DFT results

hexagonal SnRhY [P-62m, no. 189] by r²SCAN -> density 8.21 g/cm³, energy above competing phases -52 meV/atom, cohesive energy 5.23 eV/atom, states at Fermi level 0.59 per eV per atom
Sr2YbNbO6 [P21/c], (111) surface by r2SCAN+rVV10 -> surface energy 1.41 J/m2
orthorhombic NiFe<sub>4</sub>(001) [Fmmm, no. 69] by r²SCAN (remark: on the Fe side of (001), next to Fe) -> energy of H2's fragments side by side in r2SCAN -1.57 eV, transition-state energy for splitting H2 in r2SCAN -0.33 eV
HfAu [P4/nmm] by r²SCAN -> share of the equilibrium shape on {001} 19.9 %
tetragonal Ga<sub>4</sub>GeSb<sub>2</sub>Te [I-4, no. 82] by G0W0 with spin-orbit coupling -> calculated band gap 0.80 eV
trigonal Bi<sub>2</sub>BaO<sub>6</sub> [P-31m, no. 162] by r²SCAN -> elongation of the equilibrium shape 1, flatness of the equilibrium shape 1.23, share of the equilibrium shape on its main form of face 77 %, mean surface energy of the equilibrium shape 0.73 J/m², formation energy of a 5 nm particle -1.395 eV per atom, sphericity of the equilibrium shape 0.93
monoclinic Mg<sub>2</sub>Ge<sub>3</sub>O<sub>8</sub> [C2/m, no. 12], neutral v<sub>Ge</sub> by r²SCAN -> change of the net moment by a vacancy 0.00 μB
Au7Hg [Fm-3m] by r2SCAN+rVV10 -> volume 17.6 Å³/atom
tetragonal K<sub>4</sub>SeCl<sub>2</sub> [I4<sub>1</sub>/amd, no. 141], v<sub>K</sub> by the study of a defect (r2SCAN+rVV10, against HSE06's band edges, with one trapped carrier's self-interaction removed) -> defect's formation energy in mid-gap, under the growth that favours it 0.77 eV
rhombohedral Sr<sub>4</sub>Se<sub>3</sub> [R-3m, no. 166] by r2SCAN+rVV10 -> formation energy -2.00 eV/atom
Sr5Mo2N7 [P-1], wavelength: 450 by HSE06 with independent particles, at long wavelengths -> long-wave refractive index by independent particles on HSE06's bands 2.32, long-wave birefringence by independent particles on HSE06's bands 0.151
Zr3Sb [I-4], (110) surface by r²SCAN (remark: on (110), with the saddle 0.82 eV below the gas) -> barrier to splitting gaseous H2O in r2SCAN 0.00 eV